{"compound": "dicobalt silicate", "space_group": "Fd-3m", "system": "+1% equibiaxial strain in (001), other strain components zero", "observed": "unstrained Co2SiO4 (olivine, Pnma): ordered moment 3.37 μB (single crystal, for Co, 2.5 K, Co2 site (x,1/4,z), total moment, single-crystal neutron diffraction)", "method": "PBE", "near-Fermi-level density of states (DOS, window half-width ≈ 0.4 eV) [states/eV per atom]": 0.608, "spin polarization near EF [%]": -98.34, "largest local magnetic moment (spin contribution) [Bohr magnetons]": 2.596, "E_strained − E_unstrained [meV/atom]": 2.421, "half-trace of the in-plane stress tensor (compression negative) [GPa]": 4.250}
{"compound": "CuSnZnO3", "space_group": "P4mm", "method": "MS2", "remark": "doubtful", "near-Fermi-level density of states (DOS, window half-width ≈ 0.4 eV) [states/eV per atom]": 0.235}
{"compound": "NbMo3S8", "space_group": "P-6m2", "system": "(0001) in-plane biaxial strain of -3%", "method": "GFN1-xTB (tight binding)", "remark": "doubtful: it relaxed to a cell whose proportions differ from the given one's by over 8%", "near-Fermi-level density of states (DOS, window half-width ≈ 0.4 eV) [states/eV per atom]": 0.220, "E_strained − E_unstrained [meV/atom]": 18.18, "half-trace of the in-plane stress tensor (compression negative) [GPa]": -5.966}
{"compound": "ordered Pd2Ge0.25Si0.75", "space_group": "Pm", "method": "PBEsol", "near-Fermi-level density of states (DOS, window half-width ≈ 0.4 eV) [states/eV per atom]": 0.203}
{"compound": "TiTaNbC3", "space_group": "P3m1", "method": "LDA", "near-Fermi-level density of states (DOS, window half-width ≈ 0.4 eV) [states/eV per atom]": 0.321}
{"compound": "AuCuSn2", "space_group": "P-31m", "system": "+2.4% strain along [1-100], no Poisson relaxation", "method": "PBE+D3(BJ)", "near-Fermi-level density of states (DOS, window half-width ≈ 0.4 eV) [states/eV per atom]": 0.365, "E_strained − E_unstrained [meV/atom]": 4.344, "uniaxial tensile stress (negative in compression) [GPa]": 2.607}
{"compound": "Ta2NbMoCo8", "space_group": "P3m1", "system": "+1.6% biaxial strain in the (0001) plane", "method": "PBE", "near-Fermi-level density of states (DOS, window half-width ≈ 0.4 eV) [states/eV per atom]": 1.496, "spin polarization near EF [%]": -11.87, "largest local magnetic moment (spin contribution) [Bohr magnetons]": 1.197, "E_strained − E_unstrained [meV/atom]": 6.623, "half-trace of the in-plane stress tensor (compression negative) [GPa]": 5.944}
{"compound": "Nb3WO8", "space_group": "C2/m", "system": "-2.25% equibiaxial strain in (001), other strain components zero", "method": "PBEsol", "near-Fermi-level density of states (DOS, window half-width ≈ 0.4 eV) [states/eV per atom]": 0.415, "E_strained − E_unstrained [meV/atom]": 20.41, "half-trace of the in-plane stress tensor (compression negative) [GPa]": -12.39}
{"compound": "MnFe2CoNi8", "space_group": "P4mm", "method": "vdW-DF-cx", "near-Fermi-level density of states (DOS, window half-width ≈ 0.4 eV) [states/eV per atom]": 0.883, "spin polarization near EF [%]": -34.21, "largest local magnetic moment (spin contribution) [Bohr magnetons]": 3.122}
{"compound": "A7 elemental antimony", "method": "PBEsol", "remark": "doubtful", "near-Fermi-level density of states (DOS, window half-width ≈ 0.4 eV) [states/eV per atom]": 0.183}
{"compound": "tantalum(IV) oxide", "space_group": "Pa-3", "system": "in the RuO2 lattice", "method": "PBEsol", "near-Fermi-level density of states (DOS, window half-width ≈ 0.4 eV) [states/eV per atom]": 0.561}
{"compound": "Ta4AlTe4Se4", "space_group": "F-43m", "method": "LDA", "remark": "doubtful", "near-Fermi-level density of states (DOS, window half-width ≈ 0.4 eV) [states/eV per atom]": 0.417}
{"compound": "Y3Ti2AlO9", "space_group": "P-3m1", "system": "on the lattice of La3Ti2AlO9", "method": "PBE", "near-Fermi-level density of states (DOS, window half-width ≈ 0.4 eV) [states/eV per atom]": 0.342, "spin polarization near EF [%]": 20.37, "largest local magnetic moment (spin contribution) [Bohr magnetons]": 0.404}
{"compound": "SbB5N6", "space_group": "P-6m2", "method": "r²SCAN+rVV10", "near-Fermi-level density of states (DOS, window half-width ≈ 0.4 eV) [states/eV per atom]": 0.148}
{"compound": "Mo2V2S7Se", "space_group": "Pm", "system": "-3% uniaxial strain along [001]", "method": "LDA", "near-Fermi-level density of states (DOS, window half-width ≈ 0.4 eV) [states/eV per atom]": 0.405, "largest local magnetic moment (spin contribution) [Bohr magnetons]": 0.000, "spin polarization near EF [%]": -16.10}
{"compound": "GaInNSb", "space_group": "P3m1", "system": "under 0.5 GPa", "method": "LDA", "near-Fermi-level density of states (DOS, window half-width ≈ 0.4 eV) [states/eV per atom]": 0.282}